Simulation summary

compound & symmetry & system & theory & remark & result \\
\hline
tetragonal FePtNi$_{2}$ & P4/mmm & - & PBEsol & doubtful & average electron speed at the Fermi level 2.815 10⁵ m/s \\
awaruite (Ni$_{3}$Fe) & - & - & LDA & doubtful & average electron speed at the Fermi level 2.793 10⁵ m/s \\
hexagonal SrAgSn & P-6m2 & - & rMS-RPBEl & doubtful & average electron speed at the Fermi level 8.032 10⁵ m/s \\
NbS & P63/mmc & started as wurtzite & MS-PBEl & - & average electron speed at the Fermi level 3.681 10⁵ m/s; energy per atom referenced to the NiAs-type structure 522.0 meV per atom \\
tetragonal CdTa$_{2}$Mo & P4/mmm & cell parameters taken from CdZr$_{2}$Mo & vdW-DF-C09 & doubtful & average electron speed at the Fermi level 2.661 10⁵ m/s \\
tetragonal AlGa$_{2}$ & I4/mmm & cell parameters taken from InGa$_{2}$ & LDA & doubtful & average electron speed at the Fermi level 10.34 10⁵ m/s \\
rhombohedral BaLa$_{2}$Ir & R-3m & (0001) in-plane biaxial strain of +0.5% & PBEsol & doubtful & average electron speed at the Fermi level 2.956 10⁵ m/s \\
tetragonal YHfPt$_{2}$ & P4/mmm & - & PBEsol & - & average electron speed at the Fermi level 4.560 10⁵ m/s \\
δ-niobium mononitride & - & at p = 1.5 GPa & vdW-DF2 & - & average electron speed at the Fermi level 7.675 10⁵ m/s; enthalpy with the P63/mmc phase taken as zero 2.26 meV per atom \\
tetragonal CuSnBi & I4mm & - & r2SCAN+SOC & doubtful & average electron speed at the Fermi level 9.029 10⁵ m/s \\
rhombohedral BaSrIrMg & R3m & (0001) in-plane biaxial strain of +1.2% & r2SCAN & doubtful & average electron speed at the Fermi level 3.543 10⁵ m/s \\
CsCl-type PdCu & - & - & AM05 & - & average electron speed at the Fermi level 3.035 10⁵ m/s \\